Calculated properties

At the PBEsol ΔSCF on r2SCAN+rVV10 geometries level, a C atom (bonded to O and Mo; one of 3 alike) of intact adsorbed Mo(CO)6 on clean (001) face of TiSi2 in the C54 structure (coverage 0.64 per nm²) (remark: not checked against measurements; the thin slab distorts; the surface is metastable, as it has a lower form; at best metastable, as a reacted form is lower) shows a C 1s core-level shift (work function of the adsorbate-free surface added) with respect to C bound to O and Mo in gaseous molybdenum hexacarbonyl of -3.43 eV.
According to all-electron r2SCAN ΔSCF on r2SCAN+rVV10 geometries, a C atom (bonded to H, N and 2 C) of gaseous isopropylamine (iPrNH2) (isolated molecule) has a ΔBE(C 1s) vs. gas-phase CH4 (reference C bonded to 4 H) of 0.61 eV.
According to r2SCAN ΔSCF on HSE06 geometries, a C atom (bonded to 2 C at 1.64 to 1.65 Å and 1 Si at 1.82 Å; 0.7 Å from the defect's centre; 1.2 Å into the 4H-SiC from the interface) at a Si vacancy (charge -2; 0.7 Å into the 4H-SiC from the interface) in a stack of SiO2-covered 4H-SiC(11-20) (remark: atoms' shifts narrowly missed their lab check; one small model of the interface; atoms move off their sites; not converged with the cell's size) has a shift in the carbon 1s core-electron binding energy from its mean inside the pristine 4H-SiC of 0.68 eV.
At the r2SCAN ΔSCF on r2SCAN+rVV10 geometries level, a C atom (bonded to 3 H and C; one of 3 alike) of intact adsorbed tBuOH on amorphous Al2O3 with 7.2 OH groups/nm² (coverage 0.90 per nm²) (remark: not checked against measurements; one small patch, and a learned potential made the glass; the surface is metastable, as it has a lower form) shows a core-level C 1s binding-energy shift (relative to C bonded to 3 H and C in gaseous tBuOH) of 0.26 eV.